{"formula": "Ta2SbO7", "sg": "Pna21, No. 33", "xc": "r2SCAN+rVV10", "heat of formation [eV/atom]": -2.65}
{"formula": "GdIn2O4", "sg": "Cm, No. 8", "xc": "r²SCAN", "heat of formation [eV/atom]": -2.39}
{"formula": "Co2PtS3", "sg": "P-3m1, No. 164", "xc": "r2SCAN+rVV10", "heat of formation [eV/atom]": -0.39}
{"formula": "Ba2WS5", "sg": "P21/c, No. 14", "xc": "r2SCAN+rVV10", "heat of formation [eV/atom]": -1.54}
{"formula": "AlV3S6", "sg": "P-1, No. 2", "xc": "r²SCAN", "heat of formation [eV/atom]": -1.17}
{"formula": "K8MnGa7O16(OH)4", "sg": "P1, No. 1", "xc": "r²SCAN", "heat of formation [eV/atom]": -1.80}
{"formula": "LaYCrO6", "sg": "P2/c", "xc": "r²SCAN", "heat of formation [eV/atom]": -3.01}
{"formula": "MgZn2O3", "sg": "Cmc21", "xc": "r²SCAN", "heat of formation [eV/atom]": -2.05}
{"formula": "Ba2Sc2Se5", "sg": "Ima2, No. 46", "xc": "r²SCAN", "heat of formation [eV/atom]": -2.11}
{"formula": "V2Mn2C", "sg": "P4/mmm, No. 123", "xc": "r²SCAN", "heat of formation [eV/atom]": -0.29}
{"formula": "CaC2As2", "sg": "P-1, No. 2", "xc": "r²SCAN", "heat of formation [eV/atom]": -0.46}
{"formula": "lithium scandate", "sg": "Pnma, No. 62", "xc": "r²SCAN", "heat of formation [eV/atom]": -3.21}
{"formula": "InAlNbTe5", "sg": "P21, No. 4", "xc": "r2SCAN+rVV10", "heat of formation [eV/atom]": -0.48}
{"formula": "NiGeRuO5", "sg": "P-1, No. 2", "xc": "r2SCAN+U", "heat of formation [eV/atom]": -1.48}
{"formula": "NbO2", "sg": "P-1", "xc": "r2SCANh", "heat of formation [eV/atom]": -2.72, "experiment": "NbO2 (α, I41/a): formation enthalpy = -795.3 kJ/mol, or -2.748 eV/atom (298 K)"}
{"formula": "InGaS", "sg": "P-3m1", "xc": "r2SCAN+rVV10", "heat of formation [eV/atom]": -0.45}
{"formula": "MnCoIrSi", "sg": "P4/nmm, No. 129", "xc": "r²SCAN", "heat of formation [eV/atom]": -0.57}
{"formula": "Li2Ru2BAs2", "sg": "I4/mmm, No. 139", "xc": "r²SCAN", "heat of formation [eV/atom]": -0.37}
{"formula": "Yb2MoN4", "sg": "Pnma, No. 62", "xc": "r²SCAN", "heat of formation [eV/atom]": -1.11}
{"formula": "W2NiCu", "sg": "P-1, No. 2", "xc": "r²SCAN", "heat of formation [eV/atom]": 0.06}
{"formula": "ZrTa5C2", "sg": "P4/mmm, No. 123", "xc": "r²SCAN", "heat of formation [eV/atom]": -0.36}
{"formula": "silver gallium oxide", "sg": "I-42d, No. 122", "xc": "r2SCANh", "heat of formation [eV/atom]": -1.36}
{"formula": "TiGeF6", "sg": "R3, No. 146", "xc": "r²SCAN", "heat of formation [eV/atom]": -3.09}
{"formula": "Bi6Sb4Se15", "sg": "P-3, No. 147", "case": "without spin polarization", "xc": "r2SCAN+rVV10", "heat of formation [eV/atom]": -0.32}
{"formula": "Cu4WO5", "sg": "I4, No. 79", "xc": "r²SCAN", "heat of formation [eV/atom]": -1.19}
{"formula": "VCo4H5", "sg": "I4/m, No. 87", "xc": "r²SCAN", "heat of formation [eV/atom]": 0.04}
{"formula": "praseodymium trihydride", "sg": "C2/m, No. 12", "xc": "r²SCAN", "heat of formation [eV/atom]": -0.61}
{"formula": "Sr3LaScN4", "sg": "P21/c, No. 14", "xc": "r²SCAN", "heat of formation [eV/atom]": -1.16}
{"formula": "Mg2O", "sg": "P4/nmm", "xc": "r²SCAN", "heat of formation [eV/atom]": -1.95}
{"formula": "GaMoO2", "sg": "P21/m", "xc": "r²SCAN", "heat of formation [eV/atom]": -1.61}
{"formula": "ZrSnGe", "sg": "P4/mmm", "xc": "r²SCAN", "heat of formation [eV/atom]": -0.31}
{"formula": "LaMg2MnGaP4", "sg": "P3m1", "xc": "r2SCAN+rVV10", "heat of formation [eV/atom]": -0.87}